First-principles data

Crystal, Symmetry, Method, Volumetric mass density [g/cc], Decomposition energy (negative if stable) [meV atom⁻¹], Cohesive energy of the solid [eV/atom]
tetragonal ordered Hg0.5Zn0.5Se, "I-42d, #122", r2SCAN+rVV10, 6.92, 17, 2.48